Simulation summary

* GeSi8C3 (P3m1), V_C^{0} defect (site 2 of 3), 36-atom host supercell, chemical potentials taken from the elemental phases: PBE+D3 (remark: doubtful: it includes the strain energy of another functional's geometry) formation energy E_f -3.4 eV
* ScGaAl2O6 (R3): GW (G0W0@PBE) calculated E_gap 6.8 eV